Simulation summary

PbCdSe2 [P-6m2] by rev-vdW-DF2 -> volume 34.8 Å³ per atom
ZrPtS2Se2 [Pm] by PBE+D3(BJ) -> volume 20.9 Å³ per atom